Simulation summary

Compound & Space group & System & Method & Remark & Result \\
\hline
stack of two identically oriented MoSe$_2$ monolayers gliding from the AbA BcB to the AbA CaC arrangement & - & under a vertical pressure of 2 GPa, sites lettered from the bottom, anions in capitals & DFT-LDA & not checked against measurements & energy of a shear domain wall (Frenkel-Kontorova model) 1.377 eV/nm; energy of a tensile domain wall (Frenkel-Kontorova model) 2.190 eV/nm; width of a tensile domain wall (Frenkel-Kontorova model) 4.16 nm \\
an adlayer of SiH on Mo/Si-terminated tetragonal MoSi2(110) & - & 1.25 nm² cell & RPBE//rev-vdW-DF2 & not checked against measurements & mean formation energy per adsorbate (13.6 per nm², against SiH4(g) and H2(g)) 0.04 eV; mean formation energy per adsorbate (16.8 per nm², against SiH4(g) and H2(g)) 0.44 eV \\
[PtCl3(OH)(H2O)2](aq) + H⁺(aq) + Cl⁻(aq) = [PtCl4(H2O)2](aq) + H2O & - & - & LC-ωPBE-D3(BJ)/SMD//B3LYP-D4 with no outer waters and a literature proton hydration energy & not checked against measurements, and ωB97M-V/SMD's mean absolute error on binding constants is 8.1 log units & log10 of the equilibrium constant at 25 °C 12.4 \\
zinc telluride (ZnTe) & F$\bar{4}$3m, cubic & substitutional Ta on the Zn site (Ta$_{\mathrm{Zn}}$), with the pure elements as reservoirs & rev-vdW-DF2 with HSE06 band edges & not checked against measurements & formation energy with Fermi level in mid gap 3.34 eV; most stable charge with Fermi level in mid gap 1 e \\
splitting of Al(CH$_3$)$_3$* into Al(CH$_3$)$_2$* and CH$_3$* on the aluminum-terminated (001) face of theta-CuAl$_2$ after preadsorption of 21.9 copper atoms per square nanometer & - & 1.46 nm² cell & harmonic transition-state theory on RPBE//rev-vdW-DF2 & the surface itself rearranges; the layer rearranges into a lower form than its reference; an adsorbed state may be short-lived; the layer has a lower arrangement that the search missed; the barrier may be too high, as the path starts above the reactants' lowest state; counts from the reactant's rearranged layer; the top may be too high, as its layer is in a higher form than the reactant's; the layer is metastable; the products may have a lower form, or attract & log10 of the backward rate constant in s⁻¹ (300 °C, per site at unit coverages) 12.3 \\
monoclinic HfO2 & P21/c & interstitial Au, in its lowest form at each charge & DD-r2SCAN & not checked against measurements & relaxation volume (charge +1, Fermi level at the valence band top) 11.5 Å³; relaxation volume (charge +1, Fermi level at the conduction band bottom) 12.7 Å³; slope of the formation energy with tensile biaxial strain in the (001) plane (charge +1, Fermi level at the valence band top) -219 meV/%; slope of the formation energy with tensile strain under uniaxial stress along [100] (charge +1, Fermi level at the valence band top) -41 meV/% \\
α-cristobalite SiO$_2$(101) surface with 4.9 single silanols/nm² & - & etch step (*O)3SiF + HCOOH(g) → (*O)2SiF(OCHO) + *OH (HCOOH breaking the Si-O back bond), 1.63 nm² cell & transition-state theory on HSE06-D3(BJ)//r2SCAN+rVV10 with a CCSD(T) cluster correction & r2SCAN+rVV10 missed its lab check on barriers & log10 of the rate of crossing the barrier in s⁻¹ (from the gas at 1 Torr, per free site, 25 °C) -12.9; log10 of the rate of crossing the barrier in s⁻¹ (from the gas at 1 Torr, per free site, 250 °C) -6.8; log10 of the rate of crossing the barrier in s⁻¹ (from the gas at 1 Torr, per free site, 600 °C) -3.4; log10 of the rate constant of crossing the barrier in s⁻¹ (from the adsorbed state, 25 °C) -12.0; log10 of the rate constant of crossing the barrier in s⁻¹ (from the adsorbed state, 250 °C) -1.5; log10 of the rate constant of crossing the barrier in s⁻¹ (from the adsorbed state, 600 °C) 4.1 \\
Cl_O in a-Ga$_2$O$_3$ & - & at an O site originally bonded to Ga at 1.81 Å, Ga at 1.87 Å, Ga at 1.92 Å, Fermi level at the conduction band minimum, against ½Cl2 and ½O2 & HSE06 (relaxed in HSE06) & a learned potential made the glass; not checked against measurements; one site in one model & formation energy (charge +1) 4.80 eV; formation energy (charge -1) 4.66 eV \\